First-principles data

tetragonal Ag4CuAu4 (space group No. 121), using the Au4CuIn4 cell parameters / HSEsol / calculated Eg: 0.00 eV
hexagonal RhAuS2 (space group No. 194) / DFT-r2SCAN / mass density: 7.965 g cm⁻³ / mean NN distance: 2.315 Å / cell parameter a: 3.545 Å / c: 13.94 Å / mean distance d_avg of the 4 nearest atoms from the S site: 2.349 Å